Computed values

r²SCAN+U predicts that K2Co(HPO3)2·2H2O(100) in C2/m (top layer H, then K, from the bulk band edges) has an electron affinity of 1.10 eV.